Calculations on RbPbAuS2 [#67] with r²SCAN+rVV10 shifted to the HSE06 gap yield a calculated optical absorption onset relative to E_g of 0.59 eV, an optical absorption edge at 10 μm⁻¹ (direct transitions only) of 2.89 eV, a direct contribution to the absorption coefficient at 589 nm of 0.64 per μm and an ideal solar conversion efficiency of a 0.5 micron thick PV cell without phonon-assisted absorption of 10.9 %.

With r2SCAN meta-GGA, we obtain for TiCu2Au2 [C2/m] a real part of the relative permittivity at 633 nm of 3.4 and an imaginary part of the dielectric function at 633 nm of 22.

Calculations on SrRh4Sn6 [#121] with r2SCAN meta-GGA yield a real part of the relative permittivity at 633 nm of 18 and an imaginary part of the dielectric function at 633 nm of 24.

With HSE06 hybrid DFT, we obtain for CsAgB2Br8 [P-3] a calculated E_g (direct) of 4.82 eV and a calculated SOC-corrected band gap of 4.63 eV.

Calculations on Ba5Sb3F [#140] with r²SCAN+rVV10 yield a F 2p orbital occupancy per atom of 5.6 and a mean energy of the filled fluorine 2p states measured from the valence band edge of -6.68 eV.

Calculations on Ba2MnS4 [#139] with r²SCAN+rVV10 yield a NN Mn–S separation of 2.36 Å and a NN Ba–S separation of 3.12 Å.

With r²SCAN+rVV10, we obtain for (ClO2)GeF5 [#20] an O 2p orbital occupancy per atom of 4.3, a mean energy of the filled oxygen 2p states measured from the valence band edge of -3.29 eV, a F 2p orbital occupancy per atom of 5.6 and a mean energy of the filled fluorine 2p states measured from the valence band edge of -1.47 eV.

With r2SCAN meta-GGA, we obtain for BaAl2Si2 [I4/mmm] an average Bader charge of Ba of 1.24 e, an average Bader charge of Al of 0.99 e and an average Bader charge of Si of -1.61 e.